When the reaction OH* + PhCOOH → C7H5O2* + H2O (PhCOOH = benzoic acid) on a-SiO₂ (4.1 OH/nm²) (1.45 nm² surface unit cell, gas-phase pressure of 10 Pa) is calculated with transition-state theory on optB88-vdW//r2SCAN+rVV10 (remark: r2SCAN+rVV10 missed its lab check on sticking probabilities; an unconfirmed saddle; one patch of a glass that a learned potential made; the slab has a lower form; with estimated vibrations), the Arrhenius Ea of the reaction from the adsorbed state at 250 °C is 1.26 eV, the log k (base 10, k in s⁻¹) for the surface reaction from the adsorbed state at 250 °C is 2.3, the log10 of the backward rate constant (s⁻¹) at 250 °C is 6.3 and the log10 γ (γ = reaction probability per collision) at 250 °C is -2.2.